DFT results

Q: What does DFT (r2SCAN) give for an O atom (bonded to 1 In, 1 Ga and 1 Zn at 1.80 to 2.21 Å) in amorphous InGaZnO4 (defect-free, quenched sample 3) (remark: such values missed their lab check; a learned potential made the glass)?
A: The oxygen-17 quadrupolar coupling C_Q is -5.57 MHz and the electric field gradient asymmetry parameter is 0.83.